Computed values

Task: estimate the r2SCAN result for H in an interstitial position (H_{i}) in Ni8YCa2Sr (R3m, No. 160).
Answer: binding energy of an extra hydrogen atom to the host lattice 0.56 eV and ΔV_rel(H_i) 5.1 Å³

Q: What does r2SCAN give for H in an interstitial position (H_{i}) in Co3Pu (C2/m, No. 12)?
A: The binding energy of an extra hydrogen atom to the host lattice is 0.22 eV, the ΔV_rel(H_i) is 3.8 Å³ and the change in total magnetic moment of the cell on adding one H atom is -0.39 μB.

Q: What does BEEF-vdW give for H in an interstitial position (H_{i}) in Pd5Ba (P6/mmm, No. 191)?
A: The binding energy of an extra hydrogen atom to the host lattice is 0.03 eV, the ΔV_rel(H_i) is 4.5 Å³ and the change in total magnetic moment of the cell on adding one H atom is 0.00 μB.

Task: estimate the r2SCAN result for H in an interstitial position (H_{i}) in InNi4La (F-43m, No. 216).
Answer: binding energy of an extra hydrogen atom to the host lattice 0.44 eV, ΔV_rel(H_i) 4.6 Å³ and change in total magnetic moment of the cell on adding one H atom 0.00 μB

Task: estimate the r2SCAN result for interstitial H in Ir3Ga2Ge5 (I4/mmm).
Answer: binding energy of an extra hydrogen atom to the host lattice -0.76 eV, ΔV_rel(H_i) 2.2 Å³ and change in total magnetic moment of the cell on adding one H atom 0.00 μB

Task: estimate the r2SCAN result for H in an interstitial position (H_{i}) in Ni8Th3Y (Fmmm, No. 69).
Answer: binding energy of an extra hydrogen atom to the host lattice 0.29 eV, ΔV_rel(H_i) 1.6 Å³ and change in total magnetic moment of the cell on adding one H atom 0.00 μB

Q: What does r2SCAN give for interstitial H in Mg2Zr (P63/mmc)?
A: The binding energy of an extra hydrogen atom to the host lattice is 0.65 eV, the ΔV_rel(H_i) is 1.2 Å³ and the change in total magnetic moment of the cell on adding one H atom is -0.89 μB.

Task: estimate the r2SCAN result for interstitial H in CaBeO2 (I-42d).
Answer: binding energy of an extra hydrogen atom to the host lattice -2.04 eV, ΔV_rel(H_i) 25.4 Å³ and change in total magnetic moment of the cell on adding one H atom 1 μB

Q: What does r2SCAN give for interstitial H in NbSiP (P4/nmm)?
A: The binding energy of an extra hydrogen atom to the host lattice is -1.26 eV, the ΔV_rel(H_i) is 5.6 Å³ and the change in total magnetic moment of the cell on adding one H atom is 0.00 μB.

Q: What does r2SCAN give for H in an interstitial position (H_{i}) in AlTb (Pbcm, No. 57) (remark: 4f moments left out)?
A: The binding energy of an extra hydrogen atom to the host lattice is 0.38 eV, the ΔV_rel(H_i) is 2.1 Å³ and the change in total magnetic moment of the cell on adding one H atom is 0.00 μB.

Q: What does LDA give for interstitial H in ReAlSi (Cmcm)?
A: The binding energy of an extra hydrogen atom to the host lattice is -1.30 eV, the ΔV_rel(H_i) is 3.3 Å³ and the change in total magnetic moment of the cell on adding one H atom is 0.00 μB.

Task: estimate the r2SCAN result for interstitial H in Lu3Pd4 (R-3).
Answer: binding energy of an extra hydrogen atom to the host lattice 0.04 eV, ΔV_rel(H_i) 2.4 Å³ and change in total magnetic moment of the cell on adding one H atom 0.00 μB

Task: estimate the r2SCAN result for interstitial H in TiIr3B4 (P63/m).
Answer: binding energy of an extra hydrogen atom to the host lattice -1.64 eV, ΔV_rel(H_i) 2.6 Å³ and change in total magnetic moment of the cell on adding one H atom 0.00 μB

Q: What does PBE give for H in an interstitial position (H_{i}) in Ga5CoHf (P4/mmm, No. 123)?
A: The binding energy of an extra hydrogen atom to the host lattice is -0.80 eV, the ΔV_rel(H_i) is 3.8 Å³ and the change in total magnetic moment of the cell on adding one H atom is 0.00 μB.

Task: estimate the BEEF-vdW result for H in an interstitial position (H_{i}) in Cu4PdSm (R3m, No. 160) (remark: 4f moments left out).
Answer: binding energy of an extra hydrogen atom to the host lattice -0.17 eV, ΔV_rel(H_i) 2.6 Å³ and change in total magnetic moment of the cell on adding one H atom 0.00 μB

Q: What does BEEF-vdW give for H in an interstitial position (H_{i}) in InNiY (P-62m, No. 189)?
A: The binding energy of an extra hydrogen atom to the host lattice is 0.64 eV, the ΔV_rel(H_i) is 2.2 Å³ and the change in total magnetic moment of the cell on adding one H atom is 0.00 μB.

Q: What does r2SCAN give for H in an interstitial position (H_{i}) in BeTa3B5 (R32, No. 155)?
A: The binding energy of an extra hydrogen atom to the host lattice is -2.03 eV, the ΔV_rel(H_i) is 2.6 Å³ and the change in total magnetic moment of the cell on adding one H atom is 0.00 μB.

Q: What does r2SCAN give for H in an interstitial position (H_{i}) in PtTbP (P-6m2, No. 187) (remark: 4f moments left out)?
A: The binding energy of an extra hydrogen atom to the host lattice is 0.08 eV, the ΔV_rel(H_i) is 2.5 Å³ and the change in total magnetic moment of the cell on adding one H atom is 0.00 μB.

Q: What does r2SCAN give for H in an interstitial position (H_{i}) in Al8Cu4Nb (I4/mmm, No. 139)?
A: The binding energy of an extra hydrogen atom to the host lattice is -0.76 eV, the ΔV_rel(H_i) is 2.9 Å³ and the change in total magnetic moment of the cell on adding one H atom is 0.00 μB.

Q: What does r2SCAN give for interstitial H in Sm2O3 (P-3m1) (remark: 4f moments left out)?
A: The binding energy of an extra hydrogen atom to the host lattice is -2.25 eV, the ΔV_rel(H_i) is 9.5 Å³ and the change in total magnetic moment of the cell on adding one H atom is 1 μB.

Task: estimate the r2SCAN result for H in an interstitial position (H_{i}) in Ru2TbP2 (I4/mmm, No. 139) (remark: 4f moments left out).
Answer: binding energy of an extra hydrogen atom to the host lattice -0.85 eV, ΔV_rel(H_i) 2.8 Å³ and change in total magnetic moment of the cell on adding one H atom 0.00 μB

Q: What does r2SCAN give for H in an interstitial position (H_{i}) in Ni3Gd5 (I4/mcm, No. 140)?
A: The binding energy of an extra hydrogen atom to the host lattice is 0.84 eV, the ΔV_rel(H_i) is 1.9 Å³ and the change in total magnetic moment of the cell on adding one H atom is -0.63 μB.

Q: What does r2SCAN give for H in an interstitial position (H_{i}) in Al6ThTb (P-6m2, No. 187) (remark: 4f moments left out)?
A: The binding energy of an extra hydrogen atom to the host lattice is -0.28 eV, the ΔV_rel(H_i) is 1.1 Å³ and the change in total magnetic moment of the cell on adding one H atom is 0.00 μB.

Q: What does r2SCAN give for interstitial H in LaYNi3 (Cmc21)?
A: The binding energy of an extra hydrogen atom to the host lattice is 0.47 eV, the ΔV_rel(H_i) is 1.8 Å³ and the change in total magnetic moment of the cell on adding one H atom is 0.00 μB.

Task: estimate the r2SCAN result for H in an interstitial position (H_{i}) in CoVB3 (Cmcm, No. 63).
Answer: binding energy of an extra hydrogen atom to the host lattice -1.25 eV, ΔV_rel(H_i) 2.4 Å³ and change in total magnetic moment of the cell on adding one H atom 0.00 μB

Task: estimate the r2SCAN result for H in an interstitial position (H_{i}) in Ga5CoLu (P4/mmm, No. 123).
Answer: binding energy of an extra hydrogen atom to the host lattice -0.65 eV, ΔV_rel(H_i) 3.4 Å³ and change in total magnetic moment of the cell on adding one H atom 0.00 μB

Task: estimate the r2SCAN result for H in an interstitial position (H_{i}) in Ta3ZrC4 (R-3m, No. 166).
Answer: binding energy of an extra hydrogen atom to the host lattice -1.57 eV, ΔV_rel(H_i) 2.8 Å³ and change in total magnetic moment of the cell on adding one H atom 0.00 μB

Q: What does r2SCAN give for interstitial H in Mg3Cd (P63/mmc)?
A: The binding energy of an extra hydrogen atom to the host lattice is -0.22 eV, the ΔV_rel(H_i) is 0.0 Å³ and the change in total magnetic moment of the cell on adding one H atom is 0.00 μB.

Q: What does r2SCAN give for interstitial H in Cu2Sb-type MnAlGe (P4/nmm)?
A: The binding energy of an extra hydrogen atom to the host lattice is -0.92 eV, the ΔV_rel(H_i) is 7.7 Å³ and the change in total magnetic moment of the cell on adding one H atom is 1.25 μB.

Q: What does r2SCAN give for H in an interstitial position (H_{i}) in Ir3ThB2 (P6/mmm, No. 191)?
A: The binding energy of an extra hydrogen atom to the host lattice is -0.82 eV, the ΔV_rel(H_i) is 3.3 Å³ and the change in total magnetic moment of the cell on adding one H atom is 0.00 μB.

Task: estimate the r2SCAN result for H in an interstitial position (H_{i}) in α-Pd3Mg.
Answer: binding energy of an extra hydrogen atom to the host lattice 0.42 eV, ΔV_rel(H_i) 2.2 Å³ and change in total magnetic moment of the cell on adding one H atom 0.00 μB

Task: estimate the r2SCAN result for interstitial H in Zr2SnC MAX phase (P63/mmc).
Answer: binding energy of an extra hydrogen atom to the host lattice -0.36 eV, ΔV_rel(H_i) 0.8 Å³ and change in total magnetic moment of the cell on adding one H atom 0.00 μB